We ran DFT-PBEsol on Ce2NAs [R-3m] (remark: without LO-TO splitting) and found that its highest optical phonon frequency at Γ is 281 cm^-1.
We ran EAM (force field) on NiPd₂Co [Pmmm] (remark: without LO-TO splitting) and found that its highest optical phonon frequency at Γ is 257 cm^-1.
When Nb₂AsP [Imm2] is calculated with DFT-PBEsol (remark: without LO-TO splitting), the highest optical phonon frequency at Γ is 377 cm^-1.
When AgKO₂ [P2₁/c] is calculated with DFT-PBEsol (remark: without LO-TO splitting), the highest optical phonon frequency at Γ is 546 cm^-1.
When Cd₂AsCl [R3m] is calculated with DFT-PBEsol (remark: without LO-TO splitting), the highest optical phonon frequency at Γ is 225 cm^-1.
When KAgSiO3 [C2/c] is calculated with DFT-PBEsol (remark: without LO-TO splitting), the highest optical phonon frequency at Γ is 969 cm^-1.
We ran PET-OMat-S (machine-learned potential) on PtNiZn2 [Pmmm] (remark: without LO-TO splitting) and found that its highest optical phonon frequency at Γ is 220 cm^-1.
When GaInSe₂ [R3m] is calculated with DFT (LDA) (remark: without LO-TO splitting), the highest optical phonon frequency at Γ is 274 cm^-1.
When CuNiCo [C2/m] is calculated with PET-OMat-S (machine-learned potential) (remark: without LO-TO splitting), the highest optical phonon frequency at Γ is 280 cm^-1.
We ran PET-OMat-S (machine-learned potential) on Ni₄Fe [Immm] (remark: without LO-TO splitting) and found that its highest optical phonon frequency at Γ is 269 cm^-1.
We ran DFT-PBE on CoNi2Cu [P4mm] (remark: without LO-TO splitting) and found that its highest optical phonon frequency at Γ is 278 cm^-1.
We ran PET-OMat-S (machine-learned potential) on W₃NbC₄ [Imm2] (remark: without LO-TO splitting) and found that its highest optical phonon frequency at Γ is 752 cm^-1.
When MoWN₂ [P3m1] is calculated with DFT (LDA) (remark: without LO-TO splitting), the highest optical phonon frequency at Γ is 635 cm^-1.
When Y₃Si₂I [P3̄m1] is calculated with DFT-PBEsol (remark: without LO-TO splitting), the highest optical phonon frequency at Γ is 290 cm^-1.
When Al3N2P [Imm2] is calculated with MACE-MPA-0+D3(BJ) (machine-learned potential) (remark: without LO-TO splitting), the highest optical phonon frequency at Γ is 623 cm^-1.
We ran PET-OMAD-S (machine-learned potential) on Al₂Ga₂InP₅ [Imm2] (remark: without LO-TO splitting) and found that its highest optical phonon frequency at Γ is 452 cm^-1.